Simulation summary

Calculations on Ba3TeO6 in #225 with r2SCAN meta-GGA yield a magnetic moment of 0.00 μB/atom.
With r2SCAN meta-GGA, we obtain for Tl3VSe4 in #217 a magnetic moment of 0.00 μB/atom.
With r2SCAN meta-GGA, we obtain for Lu3Co9In2 in #65 (remark: the magnetic order is undecided) a magnetic moment of 1.01 μB/atom.
With r2SCAN meta-GGA, we obtain for BaMgO2 in #152 a magnetic moment of 0.00 μB/atom.